Calculated properties

We ran r2SCAN meta-GGA on neutral Mn on the S site (Mn_S) in MnS₂O₆F₂ (P3̄) (supercell of 33 atoms) and found that its M_tot per cell is 16 μB and its maximum local spin moment is 4.039 μB. When V substituting for Ge in half-Heusler TiPtGe (F-43m) (25% V) is calculated with DFT-LDA (remark: doubtful: the moment doesn't fit the electron count, so bands are partly filled on this k-mesh), the M_tot per cell is 1.559 μB and the maximum local spin moment is 1.837 μB. When a neutral missing N atom (Va_N) (site 1 of 3) in VS₂N₃Br₂ (P1̄) (supercell of 32 atoms) is calculated with DFT-LDA, the M_tot per cell is 1.002 μB and the maximum local spin moment is 0.590 μB. We ran TASK on a neutral Cs self-interstitial (Csᵢ) in Cs₂MgCrH₆ (P3̄m1) (supercell of 30 atoms) and found that its M_tot per cell is 7.007 μB and its maximum local spin moment is 2.363 μB. When In-site Mg (Mg_In) in CaInGaF₆ (P312) (25% Mg substitution) is calculated with r2SCAN meta-GGA, the M_tot per cell is 0.999 μB. We ran DFT (PBEsol) on a neutral O vacancy (site 2 of 2) in SrCaTi2O6 (I-42m) (40-atom cell) (remark: doubtful: the moment doesn't fit the electron count, so bands are partly filled on this k-mesh) and found that its M_tot per cell is 0.614 μB and its maximum local spin moment is 0.076 μB. We ran PBEsol+SOC on Ir-site Ni (Ni_Ir) in NaBaIrH₆ (F4̄3m) (1 out of 4) (remark: doubtful: the moment doesn't fit the electron count, so bands are partly filled on this k-mesh) and found that its M_tot per cell is 0.847 μB, its maximum local spin moment is 0.256 μB and its largest single-atom μ_orb (magnitude) is 0.013 μB. When neutral Ca on the Ru site (Ca_Ru) in CaLa₂RuO₆ (P2₁/c) (supercell of 40 atoms) is calculated with BEEF-vdW, the M_tot per cell is 7.999 μB and the maximum local spin moment is 1.864 μB. When a neutral missing O atom (v_O) in MnPd₂O₆ (P3̄1m) (supercell of 27 atoms) is calculated with rVV10, the M_tot per cell is 9 μB and the maximum local spin moment is 2.520 μB. We ran DD-r2SCANH on a neutral missing Mo atom (v_Mo) in MoBr₃ (Pmmn) (supercell of 32 atoms) and found that its M_tot per cell is 0.000 μB and its maximum local spin moment is 2.248 μB. When a neutral missing W atom (Va_W) (site 2 of 2) in VW₂TaS₈ (P3m1) (supercell of 36 atoms) is calculated with rVV10 (remark: doubtful), the M_tot per cell is 3.193 μB. We ran DFT-LDA on Fe-site Co (Co_Fe) in LiNbFeSn (F4̄3m) (1 out of 8) (remark: doubtful) and found that its M_tot per cell is 0.074 μB and its maximum local spin moment is 0.021 μB. We ran r2SCAN+rVV10 on Ta-site Al (Al_Ta) in Ba₃SrTa₂O₉ (P3̄m1) (1 out of 4) and found that its M_tot per cell is 2 μB and its maximum local spin moment is 0.592 μB. We ran BEEF-vdW on As-site Sn (Sn_As) (site 1 of 3) in Pb₂As₃O₆Br (P2₁/m) (1 out of 12) and found that its M_tot per cell is 1 μB and its maximum local spin moment is 0.319 μB. We ran r2SCAN+D3(BJ) on a neutral Li interstitial (Liᵢ) in VB₂F₈ (C2/m) (supercell of 33 atoms) and found that its M_tot per cell is 10 μB and its maximum local spin moment is 2.738 μB. We ran vdW-DF-cx on Ti-site In (In_Ti) in wurtzite-derived ZnTiN₂ (1 out of 8) (remark: doubtful: the moment doesn't fit the electron count, so bands are partly filled on this k-mesh) and found that its M_tot per cell is 0.583 μB and its maximum local spin moment is 0.070 μB.